Simulation summary

HSE06 run on 1T-S2Ti, Ni-on-Ti substitution, 1 in 9 finished: calculated widest DOS gap near the Fermi level EF = 0.572 eV, calculated HOMO-LUMO energy gap ΔEHL = 0.572 eV [observed: undoped S2Ti (C6, P-3m1): optical gap 0.7 eV (298 K, Ti1+xS2, x near 0)]
LDA run on BH3Na(100) surface (No. 2), 14.3 Å film (remark: doubtful: it includes the strain energy of another functional's geometry) finished: γ_surf = 1.44 J/m2